Calculated properties

[DFT-r2SCAN] hydroxylated monoclinic HfO2(-111), with 2.3 terminal OH and 2.3 bridging OH per nm², then modified (OH replaced by Cl: 3.1 per nm²), recoil ejection of HfCl from the surface, kick along the outward normal to the group HfCl as a whole with ligands that it shared with its neighbours, which has 6 Hf-O, 1 Hf-Cl and 1 Cl-Hf bonds to the surface and whose Hf lies 2.51 Å below the highest atom, 1.31 nm² cell at 0 K: average Hf-O bond length to the surface before the kick = 2.13 Å, pre-kick Hf-Cl surface-attachment bond length = 3.45 Å, pre-kick Cl-Hf surface-attachment bond length = 2.54 Å, intragroup Hf-Cl bond length before the kick = 2.64 Å, Σq_Bader of the group before the kick = 1.92 e, Bader effective charge of the struck hafnium atom before momentum transfer = 2.60 e